{"compound": "NbNiTa", "space_group": "#129", "method": "r²SCAN", "mass density [g/cm3]": 11.89, "nearest-neighbor distance averaged over all atoms [Å]": 2.667, "cell parameter a [Å]": 3.210, "cell length c [Å]": 9.009, "mean bond length between the Ni site and its 14 nearest neighbours [Å]": 2.817}
{"compound": "CuAg3", "space_group": "Pm-3m", "method": "DFT-LDA", "volume [Å3/atom]": 14.9}
{"compound": "Co4Ni3Pd", "space_group": "#187", "method": "OFR2", "volume [Å3/atom]": 11.0}
{"compound": "NbPt", "space_group": "#10", "method": "GGA-PBEsol", "volume [Å3/atom]": 15.8}
{"compound": "Hg2RbScTe4", "space_group": "#23", "system": "strained +0.75% in shear between [010] and [100]", "method": "sX-LDA", "conduction-band effective mass [m0]": 0.45}
{"compound": "Se8TiZr3", "space_group": "#71", "method": "PET-OMat-S (machine-learned potential)", "largest normal-mode wavenumber at the simulation cell's Brillouin-zone center [cm-1]": 273.4, "total-energy difference E − E(ordered Cmmm) [meV/atom]": 0.633}
{"compound": "Ge5S2Se4Te4", "space_group": "#156", "method": "r2SCAN+D3(BJ)", "mass density [g/cm3]": 5.735, "nearest-neighbor distance averaged over all atoms [Å]": 2.612, "cell parameter a [Å]": 3.632, "cell length c [Å]": 31.76, "mean bond length between the Ge site and its 6 nearest neighbours [Å]": 2.636}
{"compound": "BiNa2O6Ta", "space_group": "#146", "method": "GGA-PBEsol", "formation energy from the elements [eV per atom]": -1.94}
{"compound": "BGa3P4", "space_group": "#38", "method": "GFN1-xTB (tight binding)", "lowest zone-centre optic mode frequency (negative when imaginary) [cm-1]": 70.12}
{"compound": "CdF4Pb", "space_group": "#123", "system": "external pressure of 5 GPa", "method": "rSCAN", "calculated band gap Eg [eV]": 3.48}
{"compound": "BiZr", "space_group": "#198", "method": "HSE", "bulk elastic modulus [GPa]": 102}
{"compound": "Cr5Ga2Ti", "space_group": "#115", "system": "+1.5% uniaxial deformation along [100]", "method": "PET-OMat-S (machine-learned potential)", "strain energy per atom [meV/atom]": 2.130, "uniaxial normal stress (compression negative) [GPa]": 3.510}
{"compound": "BaCl2HgO2Pb", "space_group": "#8", "method": "HLE17", "calculated band gap Eg [eV]": 3.59}
{"compound": "Cu9Ni", "space_group": "#8", "system": "-3% uniaxial deformation along [001]", "method": "GAM", "D(E) averaged from about 0.2 eV below to about 0.2 eV above EF [states/eV per atom]": 0.356}
{"compound": "CuAu-type copper indium sulfide", "system": "(001) biaxial strain, ε = +0.8%", "method": "r2SCAN+D3(BJ)", "strain energy per atom [meV/atom]": 0.543, "average in-plane stress (tensile positive) [GPa]": 0.616}
{"compound": "CuOSSc", "space_group": "#160", "method": "GGA-PBEsol", "G_VRH [GPa]": 21.49, "isotropic Young's modulus in the Voigt–Reuss–Hill (VRH) scheme [GPa]": 60.29, "stiffness matrix element C11 [GPa]": 144.5, "stiffness matrix element C12 [GPa]": 50.50, "stiffness matrix element C13 [GPa]": 74.72}
{"compound": "BaSrTiRuO6", "space_group": "F-43m", "system": "+4.5% uniaxial strain along [111]", "method": "AM05", "net spin moment [μB per atom]": 0.19}
{"compound": "RuO4", "space_group": "C2/c", "system": "at 3 GPa", "method": "PET-MAD-S 1.6+D3(BJ) (machine-learned potential)", "volume [Å3/atom]": 13.3}
{"compound": "MnNb4Ru", "space_group": "#59", "method": "PET-OMat-S (machine-learned potential)", "volume [Å3/atom]": 16.3}
{"compound": "TiVN2", "space_group": "C2/m", "system": "-0.75% uniaxial strain along [001]", "method": "CHGNet 0.3.0 (machine-learned potential)", "strain energy per atom [meV/atom]": 0.195, "uniaxial normal stress (compression negative) [GPa]": -0.868}
{"compound": "AlCrN2Ti4", "space_group": "#187", "method": "MACE-MPA-0 (machine-learned potential)", "volume [Å3/atom]": 12.8}
{"compound": "BaP2Ti", "space_group": "#166", "method": "HSE", "D(E) averaged from about 0.2 eV below to about 0.2 eV above EF [states/eV per atom]": 0.140}
{"compound": "Gd2C (digadolinium carbide)", "space_group": "#166", "system": "[0001] axis strained by -3%, remaining dimensions unchanged", "method": "HSE", "calculated band gap Eg [eV]": 0.00}
{"compound": "BaIn8Ni2Rh4Sr", "space_group": "#10", "system": "with the lattice vectors of BaSrIr2Rh4In8", "method": "HSE", "calculated band gap Eg [eV]": 0.00}
{"compound": "Ag5V", "space_group": "#10", "system": "external pressure of 6 GPa", "method": "GGA-PBEsol", "volume [Å3/atom]": 15.8}
{"compound": "AlCoGeSc2", "space_group": "#12", "method": "GGA-PBEsol", "volume [Å3/atom]": 17.0}
{"compound": "AuCe2CuO2S2", "space_group": "#11", "method": "optPBE-vdW", "maximum spin magnetic moment on a single atom [Bohr magnetons]": 0.573}
{"compound": "Al4As4SeZn", "space_group": "#160", "method": "vdW-DF", "remark": "doubtful: it includes the strain energy of another functional's geometry", "formation energy from the elements [eV per atom]": -0.62}
{"compound": "C3F6", "space_group": "P-1", "method": "r2SCAN+D3(BJ)", "cell parameter a [Å]": 5.906, "lattice parameter b [Å]": 6.175, "cell length c [Å]": 6.427, "mass density [g/cm3]": 2.244, "nearest-neighbor distance averaged over all atoms [Å]": 1.328, "shortest F–neighbor distance in the first coordination shell [Å]": 1.304}
{"compound": "GeLi2Se4Sr", "space_group": "#121", "method": "HSE", "calculated band gap Eg [eV]": 2.27}
{"compound": "C2MgSiTi4", "space_group": "#187", "method": "PET-OMAD-S (machine-learned potential)", "G_VRH [GPa]": 72.73, "isotropic Young's modulus in the Voigt–Reuss–Hill (VRH) scheme [GPa]": 180.1, "stiffness matrix element C11 [GPa]": 248.1, "stiffness matrix element C12 [GPa]": 71.25, "stiffness matrix element C13 [GPa]": 50.28, "stiffness matrix element C33 [GPa]": 202.2}
{"compound": "Na2LaInSe4", "space_group": "P2/m", "system": "on the lattice of Na2LaBiSe4", "method": "GGA-PBEsol", "nearest-neighbor distance averaged over all atoms [Å]": 2.920, "mean bond length between the In site and its 6 nearest neighbours [Å]": 2.851}